Simulation summary

| Compound | Space group | Method | Remark | ΔHf [eV atom⁻¹] |
|---|---|---|---|---|
| RuAl₂B₆ | R-3m | DFT-r2SCAN | doubtful: it includes the strain energy of another functional's geometry | 0.0 |